Computed values

* NiSeS (No. 198): DFT (PBEsol) density of states within about 0.4 eV of the Fermi level 0.644 states/eV per atom
* Y2RuNi (No. 123), Ta-on-Y substitution (TaY), 1 in 16: DFT (r2SCAN) density of states within about 0.4 eV of the Fermi level 0.489 states/eV per atom
* Sc3Ti2TaN6 (No. 12), W-on-Ti substitution (WTi), 1 in 6: DFT (PBEsol) density of states within about 0.4 eV of the Fermi level 0.325 states/eV per atom
* La9In3N2 (No. 164), Sn-on-In substitution (SnIn) (site 2 of 2), 1 in 6: AM05 density of states within about 0.4 eV of the Fermi level 0.899 states/eV per atom
* Y3O (P6322), neutral N interstitial, 24-atom cell: r2SCAN+D3(BJ) density of states within about 0.4 eV of the Fermi level 1.045 states/eV per atom
* Pd2Au7 (No. 162): TM density of states within about 0.4 eV of the Fermi level 0.366 states/eV per atom
* TaW3Mo2 (No. 123): DFT (r2SCAN) density of states within about 0.4 eV of the Fermi level 0.425 states/eV per atom
* BaFeNiP2 (C2), neutral Ba vacancy, 30-atom cell: DFT (PBEsol) density of states within about 0.4 eV of the Fermi level 0.640 states/eV per atom, net spin moment of the cell 0.000 μB, largest spin moment on one atom 1.056 μB
* α′-Ag3In, Ge-on-Ag substitution (GeAg), 1 in 24: DFT-LDA density of states within about 0.4 eV of the Fermi level 0.310 states/eV per atom
* Ca2AgAl7 (No. 115), Cd-on-Ag substitution (CdAg), 1 in 4: DFT (PBEsol) density of states within about 0.4 eV of the Fermi level 0.258 states/eV per atom
* Ca4LaY3Ir4Zn4 (No. 5): HSEsol+SOC density of states within about 0.4 eV of the Fermi level 0.516 states/eV per atom
* beta1-Cu3Al (No. 225): r2SCAN+SOC density of states within about 0.4 eV of the Fermi level 0.264 states/eV per atom